First-principles data

one O2 molecule on free-standing pristine hexagonal bilayer SiO2, in its well within the opening
functional: r²SCAN+rVV10
widening of the opening (mean in-plane move of the nearest O atoms away from the guest): 0.01 Å
widening of the opening (mean in-plane move of the nearest Si atoms away from the guest): 0.00 Å